[PBEsol] NaBeAs (P63/mmc, No. 194), (10-10) in-plane biaxial strain of +1%: calculated band gap = 1.18 eV
[HSE06] zinc silicate phase II, external pressure of 2.5 GPa: calculated smallest direct gap = 4.815 eV [experiment: Zn2SiO4 (willemite, R-3) at ambient pressure: band gap 5.4 eV]
[GAM] Pd6In2SnSb (P-6m2, No. 187): density of states within about 0.2 eV of the Fermi level = 0.549 states/eV per atom
[r2SCAN] Co2Cu4AgAl (Pmm2, No. 25): density of states within about 0.2 eV of the Fermi level = 0.516 states/eV per atom, spin polarisation near the Fermi level = -37.64 %, largest spin moment on one atom = 1.777 μB
[r2SCAN] Sr2Os4GeP3 (Amm2, No. 38), external pressure of 12 GPa: volume = 16.6 Å³/atom
[QSGW] krypton (Fm-3m, No. 225): calculated smallest direct gap = 12.47 eV, median energy of the optical transitions = 18.16 eV [experiment: Kr (solid, Fm-3m): band gap 11.6 eV (single crystal)]
[HSE06] TiMo4Ge3 (I4/mmm, No. 139): density of states within about 0.2 eV of the Fermi level = 0.508 states/eV per atom, shear modulus (Hill average) = 76.11 GPa, Young's modulus (Hill average) = 201.8 GPa, elastic constant C11 = 342.7 GPa, elastic constant C12 = 70.33 GPa, elastic constant C13 = 151.2 GPa
[r2SCAN] InGa3Se4Te2 (Cm, No. 8): hole mass (harmonic mean over directions) = 0.789 m_e
[mBJ] zinc-blende cadmium sulfide (F-43m, No. 216), +3% axial strain along [110] at fixed cross-section: electron effective mass = 0.25 m_e [experiment: unstrained CdS (wurtzite, P63mc): electron mass 0.21 m_e (300 K)]
[HISS] WMoS3Se, sheet, -1% uniaxial strain in its plane, at right angles to a shortest lattice vector: calculated smallest direct gap = 2.281 eV, hole mass (harmonic mean over directions) = 0.407 m_e, energy relative to the unstrained cell = 1.387 meV/atom, uniaxial stress, positive in tension = -1.543 N/m
[SevenNet-l3i5 (machine-learned potential)] Sr2Rh4CuSb3 (P-4m2, No. 115): bulk modulus = 92 GPa
[HSE06+D3(BJ)] C18H12Br4 (P-1, No. 2): electron effective mass = 0.70 m_e
[r2SCAN-L] NiIn2AlO6 (R3): calculated band gap = 0.00 eV
[HSE06+D3] YGaO3 (P4mm, No. 99) (remark: doubtful): hole mass (harmonic mean over directions) = 0.943 m_e
[r2SCAN+D3(BJ)] C6H2B2Cl2Se4 (P-1): electron effective mass = 1.17 m_e
[LDA] NbMoWSSe5 (Cm, No. 8), (001) in-plane biaxial strain of +3.6%: calculated band gap = 0.00 eV
[AM05] MnRhCoGe (F-43m, No. 216), +2% axial strain along [111] at fixed cross-section: density of states within about 0.2 eV of the Fermi level = 0.305 states/eV per atom, mean Fermi velocity = 5.442 10⁵ m/s, spin polarisation near the Fermi level = 77.43 %, largest spin moment on one atom = 3.277 μB
[SevenNet-0 (machine-learned potential)] CoCu4In (F-43m): volume = 13.4 Å³/atom
[HSE12s] PuIr3B2 (P6/mmm), +0.8% biaxial strain in the (0001) plane: volume = 13.4 Å³/atom
[N12] Sn3Pb3S2Te4 (Pm, No. 6), -1% strain applied along the [100] axis: energy relative to the unstrained cell = 0.382 meV/atom, uniaxial stress, positive in tension = -0.369 GPa
[r2SCAN] HfFeNiSi2 (I-4m2, No. 119): formation energy = -0.61 eV/atom
[PBEsol] VFe2Ni3 (P4/mmm), +1.6% biaxial strain in the (001) plane: strain normal to the (001) plane = -1.485 %
[rev-vdW-DF2] Mo3VSe3Te5 (P3m1, No. 156), external pressure of 1.5 GPa: calculated band gap = 0.00 eV
[r2SCAN] Y2NBi (P4/nmm, No. 129), [100], [001] shear strain component = +6.75%: density of states within about 0.2 eV of the Fermi level = 0.059 states/eV per atom, energy relative to the unstrained cell = 7.726 meV/atom, shear stress = 1.571 GPa